r²SCAN gives boundary diffusion of Ag in hcp Ru along the (11-22)[1-100] symmetric tilt boundary (remark: this method missed its lab check) a segregation energy from its most stable site in bulk Ru (negative if bound) of -0.47 eV. one-shot HSE06 on r2SCAN+rVV10 orbitals and geometries predicts that an isolated slab with 4 metal-atom layers built from bulk ferroelectric Pca21 HfO2 in the (001) orientation (c as the polar axis, 1×2 slab, 1 O²⁻ removed from the negative side and placed on the positive side in each 52 Å² cell) (remark: not checked against measurements; it may have no barrier to the lower form; only metastable; the k-mesh can miss a band edge) has an ionisation energy (polarization's positive face) of 7.29 eV, an ionisation energy (polarization's negative face) of 8.17 eV, an electron affinity (polarization's positive face) of 2.76 eV, an electron affinity (polarization's negative face) of 3.64 eV and a calculated band gap (counting any surface states) of 4.53 eV.